At the r²SCAN, for the best-conducting or the mean polarisation level, Mg2Sb (space group F-43m) shows an interband onset energy (interband ε₂ = 1, best-conducting or average polarisation) of 0.95 eV and a first plasmon energy Ep (best-conducting or mean polarisation) of 1.40 eV.
According to r²SCAN+rVV10, YSr₂H₇ (space group Immm, orthorhombic) has a formation energy per atom of -0.67 eV atom⁻¹.